tantalum dioxide bromide (space group P4/mmm, no. 123) was studied in r2SCAN (remark: doubtful: it includes the strain energy of another functional's geometry), where its enthalpy of formation equals -2.34 eV atom⁻¹. Within r2SCAN, ordered Ge$_{0.5}$Si$_{0.5}$C (space group P3m1, no. 156) is found to have an enthalpy of formation of 0.00 eV atom⁻¹. Within r2SCAN+rVV10, B$_{3}$Al$_{4}$NAs$_{6}$ (space group R3m, no. 160) (remark: doubtful: it includes the strain energy of another functional's geometry) is found to have an enthalpy of formation of -0.22 eV atom⁻¹. Within r2SCAN, ordered SrZr$_{0.5}$Ti$_{0.5}$O$_{3}$ (space group Pmm2, no. 25) (remark: doubtful: it includes the strain energy of another functional's geometry) is found to have an enthalpy of formation of -3.53 eV atom⁻¹. Li3Cr2Fe2O8 (space group C2/m) was studied in PBE+U, where its enthalpy of formation equals -2.07 eV atom⁻¹. ordered Mg$_{0.5}$Zn$_{0.5}$O (space group P3m1, no. 156) was studied in optB86b-vdW (remark: doubtful: it includes the strain energy of another functional's geometry), where its enthalpy of formation equals -2.23 eV atom⁻¹. Within PBE, tetragonal La2AgCuAs4 (space group No. 115) is found to have an enthalpy of formation of -0.83 eV atom⁻¹. Within PET-OMAD-S (machine-learned potential), Cs2RbGe3I9 (space group P-3m1) is found to have an enthalpy of formation of -0.96 eV atom⁻¹. WRe$_{3}$STe$_{7}$ (space group Pm, no. 6) was studied in rev-vdW-DF2, where its enthalpy of formation equals -0.03 eV atom⁻¹. ordered Ga$_{0.4}$Al$_{0.6}$As (space group R3m, no. 160) was studied in r2SCAN+D3(BJ), where its enthalpy of formation equals -0.54 eV atom⁻¹. Pb8S3Se3Te2 (space group Pm) was studied in revTPSS (remark: doubtful: it includes the strain energy of another functional's geometry), where its enthalpy of formation equals -0.49 eV atom⁻¹. Within PET-OMat-S (machine-learned potential), MnFe$_{2}$CoPt$_{2}$ (space group P2/m, no. 10) is found to have an enthalpy of formation of -0.14 eV atom⁻¹. MnFeCo$_{6}$ (space group P4/mmm, no. 123) was studied in PET-OMat-S (machine-learned potential), where its enthalpy of formation equals 0.04 eV atom⁻¹. Within r2SCAN, Mg4HgO5 (space group R-3m) (remark: doubtful: it includes the strain energy of another functional's geometry) is found to have an enthalpy of formation of -2.36 eV atom⁻¹. Mn$_{2}$Cu$_{3}$In (space group Cmc2$_{1}$, no. 36) was studied in PBE, where its enthalpy of formation equals 0.17 eV atom⁻¹. Cs4Au6S5 (space group P31m) was studied in PBEsol, where its enthalpy of formation equals -0.64 eV atom⁻¹.